PBE run on CdMnTe2 (P-3m1), (10-10)-oriented surface, 3.7 Å thick film (remark: not the ground state) finished: net moment = 1.2 μB per atom
PBE run on Cr3PtSe8, two-dimensional (2D) nanosheet finished: net moment = 0.6 μB per atom
PW91 run on Heusler FeCo2In (Fm-3m), (110) surface, 4.2 Å film finished: net moment = 1.4 μB per atom
r2SCAN+rVV10 run on VHfS4 (P2/m), two-dimensional (2D) nanosheet, N = 2 layers finished: net moment = 0.2 μB per atom
HSE03 run on V2ClF2Br3, sheet finished: net moment = 0.5 μB per atom
PBEsol run on V2MnCo (P4/mmm) finished: net moment = 0.4 μB per atom
PBEsol run on RuFe2Co3 (P4/mmm) (remark: doubtful) finished: net moment = 1.7 μB per atom
LDA run on monoclinic nickel tungstate, (001)-oriented surface, 9.7 Å thick film finished: net moment = 0.3 μB per atom